DFT results

With rev-vdW-DF2, we obtain for the band of the antisymmetric Si-Cl stretch of Cl bonded to Si (2 modes per cell) at the reacting site after the step SiCl2(g) + Cl* → SiCl3* (at a surface Ge atom next to Ge) on Cl-covered Si(001)-2×1 (2.4 nm² cell) (remark: the product may have lower forms) a bond length averaged over the stretching bonds of 2.047 angstrom.